Compound & Space group & Case & Theory & Remark & Result \\
\hline
Li$_{4}$Mg$_{2}$PbSn & No. 166 & +3% [0001] uniaxial strain, lateral dimensions fixed & PBE & - & density of states within about 0.2 eV of the Fermi level 0.241 states/eV per atom; energy relative to the unstrained cell 4.165 meV/atom; uniaxial stress, positive in tension 2.339 GPa \\
BiSb3S6 & R3m & - & LAK & - & mean electron effective mass 0.25 m_e \\
cubic double perovskite MgSr2TeO6 & Fm-3m & - & r2SCAN+D4+SOC & - & volume 12.3 Å³/atom \\
Mg2SnGeO6 & R3 & - & PBEsol & - & volume 10.5 Å³/atom \\
ScNbTe3 & R-3 & - & PET-OMAD-S (machine-learned potential) & without LO-TO splitting & highest zone-center phonon frequency 265 cm-1 \\
LaYNb2O8 & C2 & +6.75% shear strain between [100] and [010] & PBEsol & doubtful & hole mass (harmonic mean over directions) 1.843 m_e \\
ordered PbS$_{0.25}$Se$_{0.75}$ & No. 123 & -3% uniaxial strain parallel to [001] & PBEsol & without LO-TO splitting & highest zone-center phonon frequency 204 cm-1 \\
Fe2Ni & I4/mmm & at 4.5 GPa & WC & - & volume 10.7 Å³/atom \\
C$_{3}$Si & No. 115 & under biaxial strain of +1% in the (001) plane & PBEsol & - & strain normal to the (001) plane -0.422 % \\
ordered Mg$_{0.2}$Zn$_{0.8}$O & No. 160 & under biaxial strain of +1.5% in the (0001) plane & PBE & - & strain normal to the (0001) plane -1.106 % \\
HfTiZr$_{2}$S$_{8}$ & No. 12 & - & r2SCAN & - & density 4.074 g/cm³; mean distance to the nearest neighbour 2.494 Å; lattice constant a 12.37 Å; lattice constant b 7.376 Å; lattice constant c 7.159 Å; β of the conventional cell 123.9 ° \\
GaAs & - & -2% uniaxial strain parallel to [001] & MACE-MPA-0 (machine-learned potential) & - & lowest optical phonon at the zone centre (negative if imaginary) 247.8 cm⁻¹ \\